First-principles data

| Crystal | System | Theory | Remark | Isotropic HFCC of magnesium-25 [MHz] | Anisotropic ²⁵Mg hyperfine coupling constant b (A∥ = a + 2b) [MHz] |
|---|---|---|---|---|---|
| rock salt magnesia | platinum-on-magnesium substitution, charge +1, spin 1/2, about D4h symmetry, nucleus: Mg with 6 O at 2.07 to 2.18 Å, 4.24 Å from the atom with the most spin, mean of 4 alike | DFT-HSE06 | the isotropic part lacks core polarization | -0.51 | -0.09 |